Simulation summary

According to r²SCAN+rVV10, one triplet O2 molecule in vitreous ZrO2 (at the transition state in the bottleneck of one simulation cell, centered 0.95 Å from the nearest atom of the unperturbed glass, shortest contact O···Zr 2.18 Å) (remark: a learned potential made the glass; bonds of the glass change; the search can miss sites where the gas takes an electron or reacts; for the intact gas, which may also react with the glass; the gas reacts beyond the saddle; a structure isn't fully relaxed; the gas is partly an ion, which semilocal DFT favours; some of the gas's spin passes to the glass; the top is approximate, as no saddle converged) has a harmonic wavenumber ν̃ of the highest-frequency guest mode in a rigid glass matrix of 970 cm⁻¹, a harmonic wavenumber ν̃ of the 2nd highest guest mode in a rigid glass matrix of 560 cm⁻¹, a 3rd highest harmonic eigenfrequency of the guest with the glass immobilised of 360 cm⁻¹, a 4th largest harmonic wavenumber of the guest species with the host immobilized of 350 cm⁻¹ and a 5th largest harmonic wavenumber of the guest species with the host immobilized of 280 cm⁻¹.

At the r²SCAN on HSE06 geometries level, the (Ba(Hf) + Ta(Hf)) complex in monoclinic HfO2 (charge -2, spin 1/2, about C1 symmetry, nucleus: O with 1 Ta at 2.06 Å and 2 Hf at 2.08 to 2.14 Å, 2.06 Å from the atom with the most spin) shows a CQ(¹⁷O) of 1.86 MHz and an integrated spin magnetization in the atom's Voronoi volume of 0.036 electrons.

At the LDA level, perovskite-phase SrTiO3 with Y occupying 4 of the Sr sites and Al occupying 4 of the Ti sites in 8 formula units (P1, one SQS, σij = 0, pseudocubic frame with a ≤ b ≤ c) (remark: the same calculation in r2SCAN+rVV10 missed its lab check; the cell is polar, so this may be a frozen ferroelectric's response; omits the quantum motion that keeps real SrTiO3 non-polar) shows a Δε_soft/ε_ion along b of 0.07.

According to r²SCAN-D4/SMD//B3LYP-D4 with 12 explicit outer waters, the aqueous half-reaction [TeO2F2(OH)2]²⁻ + 2 H⁺ + 2 e⁻ ⇌ [TeO2F2]²⁻ + 2 H2O (remark: the method's mean absolute error on like measurements is 0.30 V) has an E°_red (vs. SHE) of 0.97 V.

According to LDA, wurtzite Al0.67Sc0.33N co-doped with Ca (4.17% of cation sites) and Hf (4.17% of cation sites) (σ = 0, Al28Sc16Hf2Ca2N48 SQS (one configuration), homogeneous P reversal, wurtzite → h-BN-like → inverted wurtzite) (remark: not checked against measurements) has a barrier height for polarization switching of 32.7 meV per formula unit, an energy difference between the reversed and initial states at fixed dopant positions of 12.0 meV per formula unit and a Ps = ΔP/2 along the c axis of 99.1 μC/cm².

According to PBEsol, the band of the bend of OH bonded to Si (the highest in wavenumber of 3 such; one mode per cell) at the reacting site after the step (O)2Hf(NEtMe)2* + H2O → (O)2Hf(NEtMe)(OH)* + HNEtMe (earlier: Hf(NEtMe)4 binds at O-H and loses NEtMe as HNEtMe, then the grafted group loses NEtMe as HNEtMe to another O-H) on OH-terminated amorphous SiO2 (4.1 OH nm⁻²) (cell covering 1.5 square nanometres) (remark: not checked against measurements; one small patch, and a learned potential made the glass; the product may have lower forms; rough, from few k-points) has an IR band intensity per simulation cell (sum over both field directions parallel to the surface) of 110 km/mol.

At the PBEsol on HSE06 geometries level, the (Hf(Al) + V(Al)) complex in corundum (Al2O3) (charge -1, spin 1/2, about C1 symmetry, nucleus: O with 3 Al at 1.87 to 1.99 Å, with the most spin) shows an a_iso(¹⁷O) of -25.0 MHz, an A_dip(¹⁷O) (A∥ = A_iso + 2A_dip) of -85.0 MHz, a CQ(¹⁷O) of -7.66 MHz and an integrated spin magnetization in the atom's Voronoi volume of 0.555 electrons.

According to r²SCAN+rVV10, (0001)-oriented wurtzite-type ZnO between W-terminated WN(0001) electrodes at zero bias (8 cation planes thick, NiAs-type WN strained to fit the film, single domain, at the interface that the polarization points toward) (remark: not checked against measurements; an interface reacted; the film reconstructed here) has an interplanar distance from the film's interfacial cation layer to the nearest electrode plane of 2.27 angstrom, a buckling of the interfacial electrode plane of 0.08 angstrom, a net charge of the nearer electrode half by Bader partitioning, normalised to interface area of 3.58 e/nm², a mean QTAIM charge of the outermost O atoms in the film of -1.19 e and a greatest out-of-plane protrusion of the film's O atoms past its interfacial cation layer of 1.02 angstrom.

According to PBEsol, Lu-doped m-HfO2 (P21/c), 6.25 cat% Lu, with 1.56% compensating O vacancies (film constrained in plane to the (001) net of the polar phase, biaxially strained by 0%, own lowest-energy orientation, alloy modeled by one Hf30Lu2O63 SQS) (remark: not checked against measurements) has a relative energy with respect to the ferroelectric Pca2_1 film of -47.4 meV per formula unit.

At the DD-PBE0 on HSE06 geometries level, the point defect Y(Zr) in zircon-type ZrSiO4 (charge 0, spin 1/2, about C1 symmetry, nucleus: Zr with 8 O at 2.06 to 2.31 Å, 2.13 Å from the atom with the most spin) (remark: the defect's images may have set the spin's place; the isotropic part lacks core polarization) shows a ⁹¹Zr anisotropic hyperfine coupling constant b (A∥ = a + 2b) of 0.54 MHz.

At the rev-vdW-DF2 level, the dissociation of adsorbed AlHCl2 into adsorbed AlCl2 and H on the Al/Ru-terminated RuAl(110) surface (remark: this method puts whole depositions too far uphill) shows a reaction energy for separately adsorbed reactants and products of 0.06 eV.

According to HISS, a near-interface B–H complex (B on the Si site) in Si4O5N2/Si(001) (1.1 Å deep in Si, measured from interface 1) (remark: one site in one model; shallow levels aren't counted) has a charge state stable for all Fermi levels in the Si band gap of 0.00 e.

At the DD-PBE0 on HSE06 geometries level, the (F(O) + Si(La)) complex in A-La2O3 (charge +1, spin 1/2, on the O site with 6 La at a mean 2.73 Å, about C1 symmetry, nucleus: La with 6 O at 2.33 to 2.83 Å and 1 F at 2.73 Å, with the most spin) (remark: hardly checked against measurements for such a metal; this charge is never the stable one; the cell is far too small for this state; the orbital term is left out, and may be large; the isotropic part lacks core polarization) shows a ¹³⁹La Fermi contact hyperfine coupling of 64.9 MHz and a lanthanum-139 axial hyperfine parameter b (with A∥ = a + 2b) of 12.1 MHz.

According to r²SCAN+rVV10, the band of the rock of CH3 bonded to C (mixed with the C-C stretch of CH bonded to two C and Pt; the lower in wavenumber of 2 such; one mode per cell) at the reacting site after the step Pt(MeCp)Me3 → Pt(MeCp)Me2* + Me* on Ru(0001) with 0.25 ML of O in hcp hollows, (2×2) (cell covering 1.0 square nanometres) (remark: not checked against measurements; the product may have lower forms) has an infrared intensity per cell for polarization perpendicular to the surface of 0.1 km/mol.

At the PBEsol level, an anatase cell of 16 TiO2 units with lanthanum replacing 1 of the titanium atoms and 1 Li in the interstices (most favorable arrangement found, P1 symmetry, no external stress, a ≤ b in the ideal anatase frame) (remark: not checked against measurements) shows a lattice parameter a of 3.797 angstrom, a lattice parameter b of 3.822 angstrom, a length of lattice vector c of 9.896 angstrom, a formula-unit volume of 35.90 Å^3 and a maximum angular distortion of the unit cell from 90° of 0.2 °.

At the r2SCAN level, intergranular diffusion of As along the Σ5 (310)[001] symmetrical tilt boundary in fcc Rh (remark: this method missed its lab check) shows a segregation energy from the energetically most favorable site in bulk rhodium (negative if exothermic) of -1.04 eV.